DFT results

With HSE, we obtain for Nb3WC2N2 (Pmm2) (remark: doubtful: it includes the strain energy of another functional's geometry) a ΔE_f of -0.62 eV per atom. Calculations on Li2SOH2 (Pmn21, #31) with GGA-PBEsol yield a ΔE_f of -1.17 eV per atom. Calculations on Zn2Ni3In (R-3m) with PET-OMat-S (machine-learned potential) yield a ΔE_f of 0.04 eV per atom. With MACE-MPA-0 (machine-learned potential), we obtain for Al2BaSi2O8 (P-3, #147) a ΔE_f of -3.19 eV per atom. Measurements on Al2BaSi2O8 (phase not stated) find a formation enthalpy of -4222.1 kJ/mol (298 K).